DFT results

We ran DFT (PBEsol) on MgMn₃Te₄ [P4̄3m] (remark: not the ground state) and found that its Poisson's ratio (Hill average) is 0.385, its longitudinal speed of sound in a polycrystal is 3.486 km/s, its transverse speed of sound in a polycrystal is 1.508 km/s and its elastic Debye temperature is 160.9 K.

We ran r2SCAN meta-GGA on Au₇Zr [Fm3̄m] and found that its Poisson's ratio (Hill average) is 0.433, its longitudinal speed of sound in a polycrystal is 3.247 km/s, its transverse speed of sound in a polycrystal is 1.116 km/s and its elastic Debye temperature is 143.8 K.

We ran HSE06 hybrid DFT on Ti6Ga2O [Fm-3m] and found that its Poisson's ratio (Hill average) is 0.292, its longitudinal speed of sound in a polycrystal is 6.676 km/s, its transverse speed of sound in a polycrystal is 3.622 km/s and its elastic Debye temperature is 491.9 K.

We ran DFT (PBEsol) on CGaIr₃ [Pm3̄m] and found that its Poisson's ratio (Hill average) is 0.421, its longitudinal speed of sound in a polycrystal is 4.578 km/s, its transverse speed of sound in a polycrystal is 1.689 km/s and its elastic Debye temperature is 241.2 K.

When N₂RbV [Fd3̄m] (in the CsVN₂ lattice) is calculated with SG4, the Poisson's ratio (Hill average) is 0.336, the longitudinal speed of sound in a polycrystal is 6.265 km/s, the transverse speed of sound in a polycrystal is 3.115 km/s and the elastic Debye temperature is 398.8 K.

When GeZr₃ [Pm3̄n] (in the Nb₃Ge lattice) is calculated with DFT (PBEsol), the Poisson's ratio (Hill average) is 0.356, the longitudinal speed of sound in a polycrystal is 6.043 km/s, the transverse speed of sound in a polycrystal is 2.854 km/s and the elastic Debye temperature is 374.9 K.

We ran HSE06 hybrid DFT on BaCuZn3 [Pm-3m] (on the lattice of BaPtZn3) and found that its Poisson's ratio (Hill average) is 0.252, its longitudinal speed of sound in a polycrystal is 3.328 km/s, its transverse speed of sound in a polycrystal is 1.915 km/s and its elastic Debye temperature is 220.1 K.

We ran BEEF-vdW on Cu7Ag [Fm-3m] and found that its Poisson's ratio (Hill average) is 0.319, its longitudinal speed of sound in a polycrystal is 4.452 km/s, its transverse speed of sound in a polycrystal is 2.294 km/s and its elastic Debye temperature is 324.0 K.

We ran DFT (PBEsol) on Ru5Sn2Si [I4/mmm] (remark: doubtful) and found that its Poisson's ratio (Hill average) is 0.394, its longitudinal speed of sound in a polycrystal is 5.151 km/s, its transverse speed of sound in a polycrystal is 2.158 km/s and its elastic Debye temperature is 296.1 K.

We ran HSE06 hybrid DFT on NbSb [P2₁3] and found that its Poisson's ratio (Hill average) is 0.270, its longitudinal speed of sound in a polycrystal is 5.400 km/s, its transverse speed of sound in a polycrystal is 3.030 km/s and its elastic Debye temperature is 371.7 K.

When H₆K₂Pd [Fm3̄m] is calculated with r2SCAN meta-GGA, the Poisson's ratio (Hill average) is 0.263, the longitudinal speed of sound in a polycrystal is 3.578 km/s, the transverse speed of sound in a polycrystal is 2.029 km/s and the elastic Debye temperature is 272.7 K.

When AlBaO₃ [Pm3̄m] (in the BaInO₃ lattice) is calculated with DFT-LDA, the Poisson's ratio (Hill average) is 0.243, the longitudinal speed of sound in a polycrystal is 4.415 km/s, the transverse speed of sound in a polycrystal is 2.572 km/s and the elastic Debye temperature is 349.4 K.

When P₄Si₃ [P4̄3m] (in the Si₃As₄ lattice) is calculated with r2SCAN meta-GGA, the Poisson's ratio (Hill average) is 0.110, the longitudinal speed of sound in a polycrystal is 6.820 km/s, the transverse speed of sound in a polycrystal is 4.514 km/s and the elastic Debye temperature is 528.0 K.

We ran BEEF-vdW on Rb2TaBr6 [Fm-3m] and found that its Poisson's ratio (Hill average) is 0.287, its longitudinal speed of sound in a polycrystal is 2.118 km/s, its transverse speed of sound in a polycrystal is 1.157 km/s and its elastic Debye temperature is 116.1 K.

We ran r2SCAN meta-GGA on Si₄V [Im3̄m] and found that its Poisson's ratio (Hill average) is 0.245, its longitudinal speed of sound in a polycrystal is 8.351 km/s, its transverse speed of sound in a polycrystal is 4.856 km/s and its elastic Debye temperature is 638.6 K.

We ran r2SCAN meta-GGA on CoNiPd₂ [I4/mmm] (remark: doubtful: it relaxed to a cell whose proportions differ from the given one's by over 8%) and found that its Poisson's ratio (Hill average) is 0.341, its longitudinal speed of sound in a polycrystal is 5.086 km/s, its transverse speed of sound in a polycrystal is 2.498 km/s and its elastic Debye temperature is 353.7 K.

We ran DFT (PBEsol) on L12 AuCu₃ [Pm3̄m] and found that its Poisson's ratio (Hill average) is 0.353, its longitudinal speed of sound in a polycrystal is 4.411 km/s, its transverse speed of sound in a polycrystal is 2.101 km/s and its elastic Debye temperature is 299.4 K. Measurements on AuCu3 (Pm-3m) find a Debye temperature of 285 K (calorimetric, ordered).

When La6YSe8 [Fm-3m] is calculated with r2SCAN meta-GGA, the Poisson's ratio (Hill average) is 0.268, the longitudinal speed of sound in a polycrystal is 4.336 km/s, the transverse speed of sound in a polycrystal is 2.442 km/s and the elastic Debye temperature is 260.7 K.

We ran r2SCAN meta-GGA on cubic Laves phase Co₂Nb and found that its Poisson's ratio (Hill average) is 0.283, its longitudinal speed of sound in a polycrystal is 6.739 km/s, its transverse speed of sound in a polycrystal is 3.704 km/s and its elastic Debye temperature is 531.3 K. In experiments on it, the Debye temperature is 495 K (MgCu2 type, calorimetric, extrapolated to 0 K).

We ran rev-vdW-DF2 on MoTa [Fd3̄m] (in the WMo lattice) and found that its Poisson's ratio (Hill average) is 0.355, its longitudinal speed of sound in a polycrystal is 5.297 km/s, its transverse speed of sound in a polycrystal is 2.509 km/s and its elastic Debye temperature is 334.5 K.

We ran DFT (PBEsol) on ClF₃Ta [Pm3̄m] and found that its Poisson's ratio (Hill average) is 0.362.

When F₆InTl [R3̄] is calculated with DFT (PBEsol) (remark: doubtful: two programs disagree under PBEsol), the Poisson's ratio (Hill average) is 0.151 and the longitudinal speed of sound in a polycrystal is 2.594 km/s.

When face-centered cubic Ar is calculated with r2SCAN+D3(BJ), the Poisson's ratio (Hill average) is 0.250. As measured, Ar (Fm-3m) has a Poisson's ratio of 0.261 (solid, 76.8 K, Hill average of single-crystal elastic constants).

When Li₃NbO₄ [I4̄3m] is calculated with HSE06 hybrid DFT, the Poisson's ratio (Hill average) is 0.244, the longitudinal speed of sound in a polycrystal is 6.877 km/s, the transverse speed of sound in a polycrystal is 4.002 km/s and the elastic Debye temperature is 630.3 K.